First-principles data

| crystal | space group | system | method | ⁶⁹Ga quadrupole coupling constant [MHz] | site spin magnetisation (Voronoi-cell integration) [electrons] |
|---|---|---|---|---|---|
| wurtzite GaN | P63mc | Al on Ga's site next to Fe on Ga's site, charge 0, spin 5/2, about C1 symmetry, nucleus: Ga with 4 N at 1.94 to 1.95 Å, 3.18 Å from the atom with the most spin, the higher in isotropic coupling's size of 2 such | r2SCAN on HSE06 geometries | -2.43 | 0.011 |
| β-Ga2O3 | C2/m | Mg on Ga's site next to Si on Ga's site, charge +1, spin 1/2, on the Ga site with 4 O at a mean 1.84 Å and the Ga site with 6 O at a mean 2.00 Å, about C1 symmetry, nucleus: Ga with 6 O at 1.94 to 2.09 Å, 2.09 Å from the atom with the most spin | DD-PBE0 on HSE06 geometries | 20.0 | -0.006 |